Computed values

* MoSnS4 in Pm: optB88-vdW lowest zone-center optical phonon frequency (negative if imaginary) 49.89 cm^-1